Computed values

[r2SCAN+rVV10] barium titanate (100) [P4mm] on a cuprous oxide (110) [Pn-3m] substrate: work of separation = 1.45 J/m²